Computed values

Q: What does HSE06 give for a (11-20) film of WTi2VC4 (about 8 Å thick, with Nb for the outermost Ti)?
A: The density of states within about 0.2 eV of the Fermi energy is 0.311 states/eV per atom.

Task: estimate the HSE06 result for triclinic SrCaAg2O4 [P-1, #2].
Answer: calculated band gap 1.53 eV